RuPt2NiSi4 (Pm)
functional: r²SCAN
electronic density of states near the Fermi level (within about 0.2 eV): 0.342 states/eV per atom